Simulation summary

Compound	Symmetry	Method	Result
Co6IrRuNb4	P2/m	r2SCAN	crystal density 10.65 g cm⁻³; average nearest-neighbor distance 2.525 Å; mean interatomic distance between iridium and its 6 nearest neighbouring atoms 2.453 Å; mean interatomic distance between ruthenium and its 6 nearest neighbouring atoms 2.435 Å
ordered Cd0.8Mg0.2S0.6Se0.4	Cm	HSE06	crystal density 4.595 g cm⁻³; average nearest-neighbor distance 2.533 Å; unit-cell parameter a 13.94 Å; b-axis length 4.209 Å; length of lattice vector c 10.30 Å; β (conventional cell) 119.5 degrees
In2CuAgTe4	I-42m	r2SCAN	crystal density 5.896 g cm⁻³; average nearest-neighbor distance 2.667 Å; unit-cell parameter a 6.368 Å; length of lattice vector c 12.66 Å; mean interatomic distance between tellurium and its 4 nearest neighbouring atoms 2.756 Å
AlRuIr3Ta3	I4/mmm	r2SCAN	crystal density 16.95 g cm⁻³; average nearest-neighbor distance 2.697 Å; unit-cell parameter a 4.139 Å; length of lattice vector c 28.55 Å; mean interatomic distance between ruthenium and its 13 nearest neighbouring atoms 2.778 Å; mean interatomic distance between iridium and its 13 nearest neighbouring atoms 2.868 Å
TaTiNbMo5	Fmm2	r2SCAN	crystal density 10.31 g cm⁻³; average nearest-neighbor distance 2.741 Å; mean interatomic distance between niobium and its 8 nearest neighbouring atoms 2.766 Å; mean interatomic distance between titanium and its 8 nearest neighbouring atoms 2.766 Å
CuSc5Se6S2	R3m	HSE06	crystal density 4.156 g cm⁻³; average nearest-neighbor distance 2.509 Å; unit-cell parameter a 7.747 Å; length of lattice vector c 19.05 Å; mean interatomic distance between sulfur and its 4 nearest neighbouring atoms 2.556 Å; mean interatomic distance between selenium and its 4 nearest neighbouring atoms 2.661 Å
Co2Mo4Nb5Ti	I4mm	r2SCAN	crystal density 8.923 g cm⁻³; average nearest-neighbor distance 2.716 Å; unit-cell parameter a 4.494 Å; length of lattice vector c 18.69 Å; mean interatomic distance between titanium and its 8 nearest neighbouring atoms 2.711 Å; mean interatomic distance between niobium and its 8 nearest neighbouring atoms 2.739 Å
ordered Al0.5Ga1.5SSe2	P1	r2SCAN	crystal density 4.213 g cm⁻³; average nearest-neighbor distance 2.295 Å; unit-cell parameter a 6.623 Å; b-axis length 6.624 Å; length of lattice vector c 6.753 Å; mean interatomic distance between gallium and its 4 nearest neighbouring atoms 2.391 Å
Pd2GdSiGe	Cmcm	PBEsol	crystal density 8.999 g cm⁻³; average nearest-neighbor distance 2.541 Å; unit-cell parameter a 5.890 Å; b-axis length 10.01 Å; length of lattice vector c 5.895 Å; mean interatomic distance between silicon and its 5 nearest neighbouring atoms 2.403 Å
ordered ZnSe0.25S0.25Te0.5	I-4	PBEsol	crystal density 5.401 g cm⁻³; average nearest-neighbor distance 2.427 Å; unit-cell parameter a 5.785 Å; length of lattice vector c 11.53 Å; mean interatomic distance between selenium and its 4 nearest neighbouring atoms 2.453 Å; mean interatomic distance between sulfur and its 4 nearest neighbouring atoms 2.346 Å
Cu3TiTa3	P-6m2	r2SCAN	crystal density 12.34 g cm⁻³; average nearest-neighbor distance 2.554 Å; unit-cell parameter a 4.903 Å; length of lattice vector c 5.051 Å; mean interatomic distance between tantalum and its 14 nearest neighbouring atoms 2.897 Å; mean interatomic distance between titanium and its 14 nearest neighbouring atoms 2.949 Å
SnZn4Cu5	P4/mmm	r2SCAN	crystal density 8.536 g cm⁻³; average nearest-neighbor distance 2.567 Å; mean interatomic distance between tin and its 14 nearest neighbouring atoms 2.984 Å